Computed values

rhombohedral SSbTi$_2$ (space group R3m), As atom occupying a Sb lattice site, on 1 of 16 sublattice sites | r2SCAN+SOC | substitutional energy -0.63 eV
Chevrel-phase Mo$_3$S$_4$, Cr atom occupying a Mo lattice site, on 1 of 12 sublattice sites | GGA-PBEsol | substitutional energy 0.20 eV